Computed values

ordered Rb1.5KLi0.5P (R-3m, rhombohedral) by DD-RSH-CAM → calculated band gap 1.80 eV
AuGa (P21/m) by optPBE-vdW (remark: doubtful: it relaxed to a cell whose proportions differ from the given one's by over 8%) → energy of formation -0.21 eV/atom
C4H7BrINTe2 (Cc, monoclinic), uniaxial [001] strain of +2% by PBE0-1/3 → calculated smallest direct gap 4.070 eV
Zr2PdAu3Al2 (P3m1, trigonal) by r2SCAN+rVV10 → density of states within about 0.2 eV of the Fermi level 0.488 states/eV per atom
SrMg2Pt4Si4 (I-42m, tetragonal), at 5 gigapascals by MS2 → calculated band gap 0.00 eV
InAl5As5Sb (Cm) by B1WC → calculated smallest direct gap 1.733 eV
Nb4VC3 (P63/mmc, hexagonal) by r²SCAN → energy of formation -0.52 eV/atom
YGeTaO6 (P312), -3% biaxial strain in the (0001) plane by r²SCAN → onset of strong absorption (10 per μm) 4.984 eV, reflectance at 589 nm 12.35 %, refractive index at 589 nm 2.084, extinction coefficient at 589 nm 0.000, refractive index at 193 nm 2.094, extinction coefficient at 193 nm 0.806
Mo3Pt4Co (Cmm2, orthorhombic) by HSE06 → energy of formation -0.05 eV/atom
ZrPdAuPb (F-43m, cubic) by SCAN → volume 19.5 Å³/atom
Hf6Zn4InPb (I4/mmm, tetragonal), +2% (001) biaxial strain by r²SCAN (remark: doubtful) → energy relative to the unstrained cell 6.028 meV/atom
Cs2PbClI3 (Immm, orthorhombic) by HSE06 → calculated smallest direct gap 2.587 eV, hole mass (harmonic mean over directions) 0.314 m_e
Mg3ScTe4 (Cmmm) by HSE06 → calculated band gap 0.00 eV
Pd6In (R-3, rhombohedral) by GGA-PBEsol → density of states within about 0.2 eV of the Fermi level 0.872 states/eV per atom
In4B2P5Sb (P3m1, trigonal) by M06-SX (remark: doubtful) → density of states within about 0.4 eV of the Fermi level 0.083 states/eV per atom
CrIr3 (Pm-3m, cubic), uniaxial [111] strain of +1.5% by OFR2 → density of states within about 0.2 eV of the Fermi level 0.716 states/eV per atom, mean Fermi velocity 5.722 10⁵ m/s, spin polarisation near the Fermi level 40.34 %, largest spin moment on one atom 1.962 μB, energy relative to the unstrained cell 5.953 meV/atom, uniaxial stress, positive in tension 9.338 GPa